First-principles data

tetragonal titanium tantalum niobium carbide (TiTaNbC$_{3}$) (space group I4mm); DFT (LDA); density of states within about 0.4 eV of the Fermi level: 0.319 states/eV per atom
tetragonal ruthenium oxide (RuO$_{2}$) (space group I4$_{1}$/amd); DFT (LDA); density of states within about 0.4 eV of the Fermi level: 0.676 states/eV per atom
hexagonal titanium molybdenum telluride (TiMoTe$_{4}$) (space group P$\bar{6}$m2); DFT (LDA); density of states within about 0.4 eV of the Fermi level: 0.429 states/eV per atom
hexagonal MoWO$_{2}$S$_{2}$ (space group P$\bar{6}$m2), Al$_\text{Mo}$ defect, at a (0001) biaxial strain of -1% (ordered structure's axes), site fraction 1/4; DFT (LDA) (remark: doubtful); density of states within about 0.4 eV of the Fermi level: 0.283 states/eV per atom
monoclinic Si$_{5}$C$_{4}$Ge (space group Cm), N$_\text{C}$ defect (site 3 of 4), sublattice concentration 1/12; DFT (r2SCAN); density of states within about 0.4 eV of the Fermi level: 0.128 states/eV per atom
TiHf2NbSi4 (space group Pmmm); DFT (r2SCAN); density of states within about 0.4 eV of the Fermi level: 0.470 states/eV per atom
tetragonal calcium palladium phosphide (CaPd$_{2}$P$_{2}$) (space group I4/mmm); DFT (r2SCAN); density of states within about 0.4 eV of the Fermi level: 0.360 states/eV per atom
GeBiTe2 (space group R-3m), neutral Te-on-Ge antisite, 28-atom cell; DFT (LDA) (remark: doubtful); density of states within about 0.4 eV of the Fermi level: 0.498 states/eV per atom
tetragonal Ni-Cu-Al compound NiCuAl$_{2}$ (space group P4/mmm); DFT (PBE); density of states within about 0.4 eV of the Fermi level: 0.238 states/eV per atom; shear modulus (Hill average): 63.11 GPa; Young's modulus (Hill average): 164.4 GPa; elastic constant C11: 181.8 GPa; elastic constant C12: 118.2 GPa; elastic constant C13: 119.7 GPa
rhombohedral manganese tin nitride (Mn$_{3}$SnN) (space group R$\bar{3}$m), P$_\text{N}$ defect, sublattice concentration 1/6; DFT (r2SCAN); density of states within about 0.4 eV of the Fermi level: 0.431 states/eV per atom; net spin moment of the cell: 0.001 μB; largest spin moment on one atom: 3.225 μB
NaTh3 (space group Pm-3m); r²SCAN+SOC; density of states within about 0.4 eV of the Fermi level: 1.296 states/eV per atom
rhombohedral AlGaPSb (space group R3m); RPBE (remark: doubtful); density of states within about 0.4 eV of the Fermi level: 0.044 states/eV per atom